* PuCdO4 (space group Cmmm, No. 65): DFT-r2SCAN theoretical density 8.34 g/cc, signed distance to the hull of all other phases (positive above) -3 meV per atom, cohesion energy 4.83 eV atom⁻¹
* Ga3Ca4Ge (space group Pmm2, No. 25): DFT-r2SCAN theoretical density 3.55 g/cc, signed distance to the hull of all other phases (positive above) 22 meV per atom, cohesion energy 3.20 eV atom⁻¹, DOS at the Fermi level 0.50 per eV per atom
* Mg2ZrO4 (space group P4322): DFT-r2SCAN theoretical density 4.10 g/cc, signed distance to the hull of all other phases (positive above) 63 meV per atom, cohesion energy 6.16 eV atom⁻¹
* Ti4MoC5 (space group I4/m): DFT-r2SCAN theoretical density 5.71 g/cc, cohesion energy 7.07 eV atom⁻¹, DOS at the Fermi level 0.28 per eV per atom
* Zn7Hf6 (space group R-3m, No. 166): DFT-r2SCAN theoretical density 11.32 g/cc, signed distance to the hull of all other phases (positive above) -2 meV per atom, cohesion energy 4.02 eV atom⁻¹, DOS at the Fermi level 0.49 per eV per atom
* Ca2V3O8 (space group C2/m): r²SCAN+U+rVV10 theoretical density 3.87 g/cc, signed distance to the hull of all other phases (positive above) 26 meV per atom
* BiGa8Sb7 (space group F-43m, No. 216): r²SCAN+rVV10 theoretical density 5.84 g/cc, signed distance to the hull of all other phases (positive above) 4 meV per atom, cohesion energy 3.08 eV atom⁻¹
* AgBa2O3 (space group Immm, No. 71): DFT-r2SCAN theoretical density 6.56 g/cc, signed distance to the hull of all other phases (positive above) -46 meV per atom, DOS at the Fermi level 0.10 per eV per atom
* ordered ScTe0.75Se0.25 (space group Cmmm, No. 65): DFT-r2SCAN theoretical density 5.49 g/cc, signed distance to the hull of all other phases (positive above) 75 meV per atom, DOS at the Fermi level 0.62 per eV per atom
* Ti2Ba3O7 (space group Fmm2, No. 42): DFT-r2SCAN theoretical density 5.95 g/cc, signed distance to the hull of all other phases (positive above) 6 meV per atom, cohesion energy 6.27 eV atom⁻¹
* V2MgO5 (space group Cmcm, No. 63): r²SCAN+U theoretical density 3.39 g/cc, signed distance to the hull of all other phases (positive above) 20 meV per atom
* In2Ni6Y3 (space group Im-3m, No. 229): DFT-r2SCAN theoretical density 7.45 g/cc, signed distance to the hull of all other phases (positive above) 70 meV per atom, cohesion energy 4.48 eV atom⁻¹, DOS at the Fermi level 0.65 per eV per atom
* AlNaP (space group P-3m1, No. 164): DFT-r2SCAN theoretical density 1.81 g/cc, signed distance to the hull of all other phases (positive above) 131 meV per atom, cohesion energy 3.16 eV atom⁻¹, DOS at the Fermi level 0.06 per eV per atom
* TiNb3S6 (space group P6322): r²SCAN+rVV10 theoretical density 4.79 g/cc, signed distance to the hull of all other phases (positive above) -35 meV per atom, cohesion energy 5.86 eV atom⁻¹, DOS at the Fermi level 0.04 per eV per atom
* dititanium nitride (space group P-31m, No. 162): DFT-r2SCAN theoretical density 4.99 g/cc, signed distance to the hull of all other phases (positive above) 66 meV per atom, cohesion energy 6.11 eV atom⁻¹, DOS at the Fermi level 0.70 per eV per atom [experiment: Ti2N (P42/mnm): density 4.913 g/cm³ (X-ray density)]
* Ag2GeS3 (space group Cmc2_1, No. 36): r²SCAN+rVV10 theoretical density 4.85 g/cc, signed distance to the hull of all other phases (positive above) 13 meV per atom, cohesion energy 3.55 eV atom⁻¹ [experiment: density 4.828 g/cm³ (orthorhombic, calculated from lattice parameters, X-ray)]
* BaNa6I8 (space group Fm-3m, No. 225): r²SCAN+rVV10 theoretical density 3.96 g/cc, signed distance to the hull of all other phases (positive above) 37 meV per atom, cohesion energy 2.94 eV atom⁻¹
* IrZrSi (space group Pnma, No. 62): DFT-r2SCAN theoretical density 10.75 g/cc, signed distance to the hull of all other phases (positive above) -117 meV per atom, cohesion energy 7.03 eV atom⁻¹, DOS at the Fermi level 0.57 per eV per atom
* SnHgAg2TeSe3 (space group Cm, No. 8): optB86b-vdW theoretical density 6.34 g/cc, signed distance to the hull of all other phases (positive above) 57 meV per atom
* CaRuO3 (space group Pnma): DFT-r2SCAN theoretical density 5.55 g/cc, signed distance to the hull of all other phases (positive above) -30 meV per atom, cohesion energy 5.45 eV atom⁻¹, DOS at the Fermi level 0.37 per eV per atom
* Ti3ON3 (space group I-43m, No. 217): DFT-r2SCAN theoretical density 4.49 g/cc, signed distance to the hull of all other phases (positive above) 58 meV per atom, cohesion energy 6.54 eV atom⁻¹, DOS at the Fermi level 0.20 per eV per atom
* rock-salt ZnO (space group Fm-3m): DFT-r2SCAN theoretical density 6.96 g/cc, signed distance to the hull of all other phases (positive above) 103 meV per atom, cohesion energy 3.69 eV atom⁻¹ [experiment: density 6.91 g/cm³ (rock salt); ZnO (P63mc): cohesive energy 3.768 eV per atom (atomization energy per formula unit)]
* Tl2NiMn2O6 (space group R-3): r²SCAN+U theoretical density 6.27 g/cc, signed distance to the hull of all other phases (positive above) -14 meV per atom
* CdBa (space group Pm-3m, No. 221): revTPSS theoretical density 5.65 g/cc, DOS at the Fermi level 0.70 per eV per atom
* CoNi5S8 (space group F-43m, No. 216): DFT-r2SCAN theoretical density 4.77 g/cc, signed distance to the hull of all other phases (positive above) 18 meV per atom, cohesion energy 4.17 eV atom⁻¹, DOS at the Fermi level 0.34 per eV per atom
* yttrium sulfide (space group C2/m, No. 12): DFT-r2SCAN theoretical density 3.51 g/cc, signed distance to the hull of all other phases (positive above) 22 meV per atom, cohesion energy 5.81 eV atom⁻¹ [experiment: Y2S3 (P21/m): cohesive energy 5.91 eV per atom (heats of formation); Y2S3 (monoclinic, P21/m): density 3.91 g/cm³]
* LaScSi (space group I4/mmm): DFT-r2SCAN theoretical density 4.57 g/cc, signed distance to the hull of all other phases (positive above) -27 meV per atom, cohesion energy 4.91 eV atom⁻¹, DOS at the Fermi level 0.55 per eV per atom
* NbTi2Si (space group P4_2/n, No. 86): DFT-r2SCAN theoretical density 5.43 g/cc, signed distance to the hull of all other phases (positive above) 43 meV per atom, cohesion energy 5.60 eV atom⁻¹, DOS at the Fermi level 0.65 per eV per atom
* GaFeMn (space group Pnma, No. 62): DFT-r2SCAN theoretical density 7.57 g/cc, signed distance to the hull of all other phases (positive above) 12 meV per atom, cohesion energy 3.73 eV atom⁻¹, DOS at the Fermi level 0.40 per eV per atom
* Y2TeSe2 (space group Immm): r²SCAN+rVV10 theoretical density 4.86 g/cc, signed distance to the hull of all other phases (positive above) 14 meV per atom, cohesion energy 5.33 eV atom⁻¹
* PtLaCa (space group Pnma, No. 62): DFT-r2SCAN theoretical density 7.42 g/cc, signed distance to the hull of all other phases (positive above) 53 meV per atom, cohesion energy 4.73 eV atom⁻¹, DOS at the Fermi level 0.89 per eV per atom
* ordered CdTe0.25Se0.75 (space group Pmm2, No. 25): r²SCAN+rVV10 theoretical density 5.66 g/cc, signed distance to the hull of all other phases (positive above) 8 meV per atom, cohesion energy 2.66 eV atom⁻¹